Formula, Space group, experimental value, Method, Calculated bandgap energy [eV]
MgHg2Se2S, Cmc21, -, HSE06, 1.28
β-Bi2O3, -, "band gap = 2.58 eV (β, tetragonal)", DD-r²SCANH with spin-orbit coupling, 2.86